DFT results

orthorhombic NiPt$_{3}$Co$_{4}$ in C222, orthorhombic was studied in DFT (LDA), where its density of states within about 0.2 eV of the Fermi level equals 1.222 states/eV per atom, its spin polarisation near the Fermi level equals -61.82 % and its largest spin moment on one atom equals 1.770 μB.